DFT results

crystal; case; functional; remark; lg(k_fwd/s⁻¹) at 200 °C; lg(k_fwd/s⁻¹) at 300 °C; lg(k_fwd/s⁻¹) at 400 °C
reaction iPr-dad* → 2 CH3CH(CH3)NCH* on Ni/Si-terminated NiSi(111); iPr-dad: 1,4-diisopropyl-1,4-diazabutadiene; harmonic transition-state theory on RPBE//rev-vdW-DF2; "the surface itself rearranges; the barrier may be too low, as DFT didn't follow the whole path"; 8.6; 9.5; 10.2